Simulation summary

formula, case, theory, remark, infrared intensity per cell for polarization perpendicular to the surface [km/mol]
OH-terminated α-cristobalite SiO2(101) with 4.9 single Si-OH groups per nm², "band of the O-H stretch of weakly hydrogen-bonded OH bonded to Si (3 modes per cell) at the reacting site before the step O-HfBr3* + H2O → O-HfBr2(OH)* + HBr (earlier: HfBr4 binds at O-H and loses Br as HBr), cell covering 1.6 square nanometres", rev-vdW-DF2, not checked against measurements, 96
"Si(100)-(2×1), with one H on each dimer atom", "band of the wag of CH2 bonded to C and N (mixed with the umbrella of CH3 bonded to C; 5 modes per cell) at the reacting site after the step Si-H* + Hf(NEt2)4 → Si-Hf(NEt2)3* + HNEt2, 1.2 nm² cell", r2SCAN+rVV10, not checked against measurements; the product may have lower forms, 4.8